First-principles data

DFT-r2SCAN gives Sr2MgWO6 (space group C2/m) a nearest-neighbour W–O distance of 1.92 angstrom, a nearest-neighbour Mg–O distance of 2.06 angstrom and a nearest-neighbour Sr–O distance of 2.55 angstrom. DFT-r2SCAN gives La6Al2Ge (space group P-62m) a nearest-neighbour La–Ge distance of 3.17 angstrom and a nearest-neighbour La–Al distance of 3.20 angstrom.